optB88-vdW//r2SCAN+rVV10 run on a-Al2O3 with a surface OH coverage of 7.2 per nm², reaction PH3 → PH2* + H*, 1.11 nm² supercell (remark: r2SCAN+rVV10 missed its lab check on barriers; includes a surface proton's move; one patch of a glass that a learned potential made; the slab has a lower form) finished: Ea from the adsorbed state = 2.28 eV
rev-vdW-DF2//r2SCAN+rVV10 run on bare Ru(0001), reaction C4H10N* + H2O → BuNH2 + OH* at a full inhibitor layer of butylamine (bound by BuNH2 → C4H10N* + ½ H2; 2.5 per nm²), 1.57 nm² cell (remark: r2SCAN+rVV10 missed its lab check on layers' densities and losses; a higher saddle may lie on the way) finished: Ea from the adsorbed state = 0.86 eV, ΔE‡ relative to the separated reactants = 0.27 eV
rev-vdW-DF2//r2SCAN+rVV10 run on clean anatase TiO2(101), etch step CH3F(g) → CH3 (on 1 O) + F (on 1 Ti) (CH3F breaking its C-F bond), 1.16 nm² surface cell (remark: not checked against measurements) finished: intrinsic activation energy (relative to the adsorbed reactant) = 1.51 eV, saddle-point energy relative to the separated reactants = 0.99 eV, barrier height for the reverse reaction = 2.14 eV
r2SCAN+rVV10 run on otherwise hydrogen-terminated 4H-SiC(0001) surface with steps one bilayer high, reaction C2H4(g) → C2H4* (addition to dangling bonds; one C atom bonds to each site) at an atom of a step's edge and the lower terrace's nearest (bare C and bare Si), 2.62 nm² surface cell (remark: this method missed its lab check on barriers) finished: activation barrier from the adsorbed state = 0.09 eV, ΔETS with reactants at infinite separation as reference = -0.16 eV, reverse activation barrier Ea(rev) = 3.66 eV, overall energy barrier (largest rise from any state to a later one) = 0.09 eV